Calculations on a parallel bilayer of Bi2SeTe2 in AbCaB AbCaB stacking (stacking sequence read from the bottom up, capital letters denote anions) with r²SCAN+rVV10 (remark: not checked against measurements) yield an energy relative to AbCaB CaBcA stacking of 16.17 meV per unit cell.